compound & symmetry & method & resistivity × MFP, worst axis [×10⁻¹⁶ Ω m²] \\
\hline
tetragonal Ir$_{2}$VIn intermetallic & P4/mmm, tetragonal & r2SCAN meta-GGA & 16.5 \\